Q: What does a dielectric-dependent hybrid + SOC give for the interface of BaGeO₃ with BiScO₃, pseudomorphic on BiScO₃(001) (remark: this method failed a lab check: barrier for electrons)?
A: The conduction band discontinuity ΔEc (positive if higher in BiScO₃) is 2.346 eV.

Q: What does HSE06 + SOC give for the interface of AlSb with Cd₀.₆₈₇₅Mg₀.₃₁₂₅Se₀.₈₇₅Te₀.₁₂₅, pseudomorphic on GaSb(110) (remark: this method failed a lab check: barrier for electrons)?
A: The conduction band discontinuity ΔEc (positive if higher in Cd₀.₆₈₇₅Mg₀.₃₁₂₅Se₀.₈₇₅Te₀.₁₂₅) is -0.999 eV.

Task: estimate the HSE06 + SOC result for In0.0625Al0.9375N/GaN on In0.0625Al0.9375N(0001).
Answer: conduction band discontinuity ΔEc (positive if higher in GaN) -0.965 eV, computed band gap of In₀.₀₆₂₅Al₀.₉₃₇₅N 4.946 eV and computed band gap of GaN 3.301 eV

Task: estimate the a dielectric-dependent hybrid + SOC result for the interface of LaInO₃ with BaTi₀.₇₅Zr₀.₂₅O₃, pseudomorphic on Ba₀.₅Pb₀.₅SnO₃(001) (remark: this method failed a lab check: barrier for electrons).
Answer: conduction band discontinuity ΔEc (positive if higher in BaTi0.75Zr0.25O3) -1.454 eV